Q: What does ωB97M-V//ωB97X-D3(BJ) give for gaseous SiF4(thf) (name: tetrafluoro(tetrahydrofuran)silicon) (remark: not checked against measurements; the ion is at best metastable)?
A: The anion VDE (anion is a weakly bound complex of fragments) is 2.55 eV.